DFT results

- B1 MgSe, uniaxially strained by -3% along [111]: PBEsol (remark: without LO-TO splitting) maximum zone-center phonon frequency (no LO-TO splitting) 202 cm⁻¹
- YInSTe (space group R3m): PBEsol V/N 28.6 Å³ per atom
- HfZr2Ru3 (space group P4/mmm), uniaxially strained by -4.5% along [001]: r2SCAN+rVV10 density of states within about 0.2 eV of the Fermi energy 0.279 states/eV per atom
- Y3ZnAlIn (space group I4/mmm): PET-OMat-S (machine-learned potential) transverse sound velocity v_t of the polycrystalline aggregate 2.389 km s⁻¹, θ_D from elastic constants 273.6 K
- anatase HfO2, uniaxially strained by +1% along [001]: HSE06 calculated minimum direct band gap 6.418 eV [expt.: unstrained HfO2 (phase not stated): smallest direct gap 5.9 eV]
- K5AuO2Se (space group P4/mmm): mBJ (remark: doubtful) harmonic mean of the directional hole effective masses 3.464 m_0
- ZnHfN2 (space group P3m1), 10 GPa: PBEsol calculated minimum direct band gap 2.818 eV
- SrAlInSnO6 (space group R3), (11-20) in-plane biaxial strain of +2%: r2SCAN lowest zone-centre optic mode frequency (negative when imaginary) 93.62 cm⁻¹, average ε_∞ 3.191, n_∞ (orientational average) 1.786
- Sc3GaP4 (space group Pm): PBEsol V/N 21.5 Å³ per atom
- KRb3SeSO6 (space group P3m1): PBEsol (remark: doubtful) harmonic mean of the directional hole effective masses 5.618 m_0
- ReMo2S5Te (space group Cm): r2SCAN+D3(BJ) heat of formation -0.73 eV/atom
- CaO2 (space group Pa-3): SevenNet-0 (machine-learned potential) heat of formation -1.92 eV/atom [expt.: CaO2 (CaC2 type, I4/mmm): formation enthalpy -157.5 kcal/mol (298 K)]